Simulation summary

| crystal | space group | case | functional | remark | result |
|---|---|---|---|---|---|
| Au2Pd6Re | No. 12 | (010) biaxial strain, ε = -0.5% | PBEsol | - | N(E) within ~0.2 eV of E_F 1.126 states/eV per atom; E_strained − E_unstrained 0.470 meV per atom; average of the two in-plane principal stresses (tension taken as positive) -1.082 GPa |
| SbOBr (antimony oxybromide) | No. 129 | (001) biaxial strain, ε = +4.5% | r²SCAN+rVV10 | - | E_strained − E_unstrained 37.79 meV per atom; average of the two in-plane principal stresses (tension taken as positive) 6.489 GPa |
| MgRh4TiZn2 | No. 123 | P4/mmm-type order, 100% pairs of dissimilar atoms | r2SCAN | - | lattice constant a 4.268 Å; lattice constant c 6.084 Å; crystallographic density D_x 9.207 g/cm3; average nearest-neighbor distance ⟨d_NN⟩ 2.613 Å |
| Sn7Si | Cm | - | r2SCAN | - | average volume per atom 33.1 Å³ per atom |
| Ga3SiCP2N | Pm | - | r2SCAN | - | ΔE_f -0.26 eV/atom |
| NbPt7 | Fm-3m | - | HSE06 | - | computed band gap 0.00 eV |
| Al4CoCu4Ni | No. 8 | uniaxially strained by +1% along [001] | MS1 | - | N(E) within ~0.2 eV of E_F 0.500 states/eV per atom |
| La3RhSe2 | No. 139 | - | r²SCAN+SOC | - | average volume per atom 28.3 Å³ per atom |
| Co4Ag3 | I4/mmm | - | EAM (force field) | - | lowest q = 0 optical phonon frequency ν_opt (minus sign if imaginary) 66.54 cm-1 |
| NaSe2Ti | No. 15 | - | HSE06 | - | magnetic moment 0.25 μB/atom |
| GaLuO3 | No. 160 | - | PBEsol | without LO-TO splitting | maximum zone-center phonon frequency (no LO-TO splitting) 676 cm-1 |
| O6PbSnTi2 | No. 38 | - | r2SCAN | - | harmonic average of the effective mass of holes over crystal directions 0.598 m₀ |
| Pb4Se2SnTe3 | No. 44 | (010) biaxial strain, ε = +1.5% | PBEsol | doubtful: the gap is so narrow that the bands may be inverted | m_e* 0.11 m₀ |
| BiO6PtTl | No. 149 | (10-10) biaxial strain, ε = -0.8% | PBEsol | - | average volume per atom 13.1 Å³ per atom |
| A15 SnTa3 | - | (110) biaxial strain, ε = -1% | r2SCAN | - | N(E) within ~0.2 eV of E_F 1.022 states/eV per atom; E_strained − E_unstrained 2.327 meV per atom; average of the two in-plane principal stresses (tension taken as positive) -2.101 GPa |
| ScSe3Y | No. 11 | - | r2SCAN | - | S-wave velocity of the polycrystalline material 2.236 km/s; Debye characteristic temperature from elastic data 246.6 K |